[rev-vdW-DF2] TS for inward diffusion of F at Si-terminated ZrSi2(021), axes c < a < b, 1.6 F atoms/nm², between its most stable site up to 2.58 Å deep and that 2.58 to 5.16 Å deep (remark: the saddle leads to a state with a displaced host atom): lower of the two F vibrational frequencies perpendicular to the path (host atoms fixed) = 193 1/cm, F vibrational frequency (higher of two transverse modes, frozen lattice) = 509 1/cm
[rev-vdW-DF2] atomic F on the Mo/Si-terminated tetragonal MoSi2(110) surface, 3 F adatoms per cell (5.6 nm⁻²), the most weakly bound one in its preferred site while the rest remain adsorbed: F vibrational frequency (lowest of three modes, frozen lattice) = 92 1/cm, F vibrational frequency (second highest of three modes, frozen lattice) = 101 1/cm, highest of the three vibrational frequencies of F (host atoms fixed) = 546 1/cm
[DFT-r2SCAN] additional F atom in a-Ta75Si25, single supercell, lowest-energy position, d(Ta) = 2.09, 2.17, 2.21, 2.22 Å (remark: a learned potential made the glass): F vibrational frequency (frozen host, lowest of three modes) = 308 1/cm, second-highest of the three vibrational frequencies of F in the frozen host = 392 1/cm, highest of the three F vibrational frequencies with host atoms fixed = 432 1/cm
[rev-vdW-DF2] interstitial F atom beneath the Mo3Si(110) surface with Si termination, F adlayer at 10.3 at./nm² (7 at./cell), most weakly held atom buried at its energetically preferred site 2.15–4.3 Å down, rest of the layer still on the surface: F vibrational frequency (lowest of three modes, frozen lattice) = 329 1/cm, F vibrational frequency (second highest of three modes, frozen lattice) = 419 1/cm, highest of the three vibrational frequencies of F (host atoms fixed) = 460 1/cm